Simulation summary

Within CCSD(T)//ωB97X-D3(BJ), the gas-phase dissociative ionization e⁻ + BH(OiPr) → B(OiPr)⁺ + H + 2 e⁻ (remark: not checked against measurements) is found to have a thermochemical threshold energy at 0 K of 10.93 eV. the gas-phase dissociative electron attachment e⁻ + CrO2HEt → Cr(O)HEt + O⁻ was studied in B2GP-PLYP-D3(BJ)//ωB97X-D3(BJ) (remark: not checked against measurements; the double hybrid and the other functionals disagree; spin-contaminated), where its thermochemical threshold energy at 0 K equals 5.37 eV. Within ωB97M-V//ωB97X-D3(BJ), the gas-phase dissociative electron attachment e⁻ + GeMeCl → GeMe⁻ + Cl (remark: not checked against measurements) is found to have a thermochemical threshold energy at 0 K of 3.46 eV. Within CCSD(T)//ωB97X-D3(BJ), electron ionization of gaseous GeCl(NH$_2$)$_3$ with neutral loss of GeCl(NH$_2$)$_2$ to leave NH$_2$⁺ and 2 free electrons (remark: not checked against measurements) is found to have a thermochemical threshold energy at 0 K of 14.90 eV. Within B2GP-PLYP-D3(BJ)//ωB97X-D3(BJ), electron-attachment-induced NH$_2$ loss from gas-phase BCl(NH$_2$) giving BCl⁻ (remark: not checked against measurements) is found to have a thermochemical threshold energy at 0 K of 4.21 eV. the gas-phase dissociative electron attachment e⁻ + nPrCHO → CH3CH2CH2CO⁻ + H (parent molecule: butanal) was studied in PBE0-D3(BJ)//ωB97X-D3(BJ) (remark: not checked against measurements), where its thermochemical threshold energy at 0 K equals 3.38 eV. Within PBE0-D3(BJ)//ωB97X-D3(BJ), the gas-phase dissociative ionization e⁻ + ZnH(NiPr2) → Zn(NiPr2) + H⁺ + 2 e⁻ (remark: not checked against measurements) is found to have a thermochemical threshold energy at 0 K of 17.01 eV. Within PBE0-D3(BJ)//ωB97X-D3(BJ), the gas-phase DEA reaction IrO(OH)$_2$ + e⁻ → Ir(OH)$_2$ + O⁻ (remark: not checked against measurements; includes a large, rough spin-orbit shift; a ground state's spin is unsure) is found to have a thermochemical threshold energy at 0 K of 3.44 eV. the gas-phase dissociative electron attachment e⁻ + MoO2(acac)2 → MoO(acac)2⁻ + O (acac: acetylacetonato) was studied in ωB97M-V//ωB97X-D3(BJ) (remark: not checked against measurements; a ground state's spin is unsure), where its thermochemical threshold energy at 0 K equals 4.71 eV. Within ωB97M-V//ωB97X-D3(BJ), the gas-phase dissociative electron attachment e⁻ + IrCp(OH2) → IrCp⁻ + H2O (remark: not checked against measurements; a ground state's spin is unsure) is found to have a thermochemical threshold energy at 0 K of -0.18 eV. Within B2GP-PLYP-D3(BJ)//ωB97X-D3(BJ), the H-loss channel forming GeH$_2$Cl⁻ in DEA to gaseous GeH$_3$Cl (remark: not checked against measurements) is found to have a thermochemical threshold energy at 0 K of 1.21 eV. the process WH$_4$(g) + e⁻ → WH$_3$⁺(g, rearranged) + H(g) + 2e⁻ was studied in r2SCAN-D4//ωB97X-D3(BJ) (remark: not checked against measurements; a ground state's spin is unsure), where its thermochemical threshold energy at 0 K equals 11.63 eV.